When atomic Ru adsorbed on Ru(10-15) precovered with 13.3 O per nm² (1.35 nm² cell) is calculated with rev-vdW-DF2 (remark: the layer rearranges into a higher form than its reference, and a lower one may exist; the search may have missed a lower arrangement of the layer), the shortest Ru(adsorbate)–Ru(surface) bond length is 2.48 Å.